Formula	Symmetry	Theory	Volume [Å³/atom]
RhNb3S6	P6322, #182	DFT-LDA	16.4
CaYMn2O6	P21/m, #11	r2SCAN meta-GGA	10.7
LiNi12B6	R-3m, #166	r2SCAN meta-GGA	9.7
KCr2SbO6	P6322	r2SCAN meta-GGA	14.4
NaFeIr2O8	P2, #3	r2SCAN+U	11.1
La5Re3N11	P4/mmm	r2SCAN meta-GGA	13.7
La2Te2S	Ibam, #72	GGA-PBE	33.8
Tl2SrF4	Pbam, #55	GGA-PBE	22.5